Task: estimate the r2SCAN+rVV10 result for R-3m Ba$_{2}$PCl (10-14) on top of P4$_{2}$/mnm SnO$_{2}$ (100).
Answer: ideal work of separation (W$_{sep}$) 1.25 J/m2, minimum atom–atom distance between film and substrate 2.42 Å and interface dipole potential -2.81 eV

Q: What does r2SCAN+rVV10 with HSE06 band edges give for WSi2N4 on Mo0.75W0.25Se2?
A: The CBO (top layer − the bottom layer) is 0.759 eV.

Task: estimate the r2SCAN+rVV10 with HSE06 band edges result for a R-3 MgPSe$_{3}$ (0001)/R-3m Sb$_{2}$Te$_{3}$ (0001) heterostructure, fit 2.
Answer: VBO (film − the substrate) -1.92 eV and CBO (film − the substrate) 0.868 eV

Task: estimate the r2SCAN+rVV10 result for F-43m GaAs (110) on top of F-43m BN (110), fit 2.
Answer: ideal work of separation (W$_{sep}$) 0.147 J/m2, minimum atom–atom distance between film and substrate 2.15 Å and interface dipole potential -0.0224 eV

Q: What does r2SCAN give for the (001) surface plane of Er$_{2}$MgGa$_{2}$ [P4/mbm, No. 127]?
A: The γ$_{surf}$ is 1.47 J/m2.

Q: What does r2SCAN+rVV10 give for F-43m CdSe (111)A on top of R-3m Bi$_{2}$Se$_{3}$ (0001)?
A: The ideal work of separation (W$_{sep}$) is 0.238 J/m2 and the minimum atom–atom distance between film and substrate is 2.70 Å.

Task: estimate the r2SCAN+rVV10 result for Cu$_{2}$Al$_{3}$ [P-3m1, No. 164].
Answer: work of adhesion to the MgO(001) surface from r2SCAN with the rVV10 van der Waals correction 1.19 J/m2

Task: estimate the r2SCAN+rVV10 result for Fd-3m NdPt2(100) on P4/nmm WO3(001).
Answer: minimum atom–atom distance between film and substrate 2.33 Å and interface dipole potential -3.25 eV

Q: What does r2SCAN+rVV10 with HSE06 band edges give for Fm-3m Au (111) on P4$_{2}$/nmc ZrO$_{2}$ (001) (remark: this method failed a lab check: a barrier's change between two metals on one substrate)?
A: The electron barrier height is 1.38 eV and the hole barrier height is 4.32 eV.
Measurements on Au on ZrO2 find a Schottky barrier for electrons of 3.5 eV (ALD film on (100) Si, internal photoemission).

Task: estimate the r2SCAN+rVV10 with HSE06 band edges result for P42/nmc ZrO2(100) on F-43m InSb(110).
Answer: VBO (film − the substrate) -3.53 eV and CBO (film − the substrate) 1.95 eV

Q: What does r2SCAN+rVV10 give for I4/mmm WSi$_{2}$ (001) on top of I4/mmm SrO$_{2}$ (001) (remark: this method failed a lab check: work of separation)?
A: The ideal work of separation (W$_{sep}$) is 4.09 J/m2.

Task: estimate the r2SCAN+rVV10 result for Pm-3m Pd$_{3}$Sn (111) on top of R-3 ZnPtF$_{6}$ (01-12).
Answer: minimum atom–atom distance between film and substrate 2.31 Å and interface dipole potential -1.77 eV

Task: estimate the HSE06 with r2SCAN's spin-orbit shift result for MoSeTe/WTe$_{2}$ bilayer.
Answer: calculated bandgap of the bottom layer 1.14 eV and calculated bandgap of the top layer 1.59 eV

Task: estimate the r2SCAN+rVV10 result for P6$_{3}$/mmc AuSn (10-11) on top of Im-3m Mo (100).
Answer: ideal work of separation (W$_{sep}$) 3.82 J/m2, minimum atom–atom distance between film and substrate 2.79 Å and contact potential difference V$_{CPD}$ 0.509 eV

Task: estimate the r2SCAN+rVV10 with HSE06 band edges result for a C2/m Gd$_{3}$BiO$_{3}$ (20-1)/Pm-3m BaSnO$_{3}$ (100) heterostructure, fit 3 (remark: 4f levels left out).
Answer: VBO (film − the substrate) 3.97 eV and CBO (film − the substrate) 2.01 eV

Task: estimate the r2SCAN result for monoclinic Nb6C5 [C2/m].
Answer: ΔE$_{f}$ -0.70 eV per atom

Q: What does r2SCAN+rVV10 give for a two-layer MnCoTe$_{4}$ slab (remark: this method failed a lab check: work of separation)?
A: The work of adhesion (W$_{ad}$) is 0.500 J/m2.

Q: What does HSE06 with spin–orbit coupling give for In0.875Al0.125As/InAs0.4375P0.5625 on In0.625Al0.375As(001)?
A: The CBO (second layer − the first layer) is 0.0869 eV, the VBO (first layer − the second layer) is 0.205 eV, the calculated bandgap of the first layer is 0.592 eV and the calculated bandgap of the second layer is 0.884 eV.

Task: estimate the r2SCAN+rVV10 with HSE06 band edges result for Fm-3m Pt (100) on Pnma CaZrO$_{3}$ (100), fit 4 (remark: this method failed a lab check: a barrier's change between two metals on one substrate).
Answer: electron barrier height 2.51 eV and hole barrier height 3.12 eV

Q: What does r2SCAN+rVV10 with HSE06 band edges give for Pnma IrSi (011) on Ima2 Ca$_{2}$Ga$_{2}$O$_{5}$ (010) (remark: this method failed a lab check: a barrier's change between two metals on one substrate)?
A: The electron barrier height is 0.671 eV and the hole barrier height is 3.33 eV.

Task: estimate the HSE06 with spin–orbit coupling result for Al0.625Ga0.375P/GaP on GaAs0.5P0.5(001).
Answer: CBO (second layer − the first layer) 0.244 eV, VBO (first layer − the second layer) -0.394 eV, calculated bandgap of the first layer 2.06 eV and calculated bandgap of the second layer 1.91 eV

Q: What does r2SCAN+rVV10 give for Fm-3m Ag (111) on top of P3$_{1}$21 AlAsO$_{4}$ (01-12), fit 3?
A: The minimum atom–atom distance between film and substrate is 2.21 Å.

Q: What does HSE06 with spin–orbit coupling give for GaAs0.6875Sb0.3125/Al0.9375Ga0.0625As0.6875Sb0.3125 on GaAs(001)?
A: The CBO (second layer − the first layer) is -0.0133 eV, the VBO (first layer − the second layer) is 0.409 eV, the calculated bandgap of the first layer is 0.909 eV and the calculated bandgap of the second layer is 1.30 eV.

Task: estimate the r2SCAN+rVV10 result for single-layer HfS$_{2}$ supported on Cu (111).
Answer: unrelaxed W$_{sep}$ 0.943 J/m2, interfacial spacing 2.28 Å, contact work function 4.97 eV and vacuum level with the sheet relative to that without it 0.0274 eV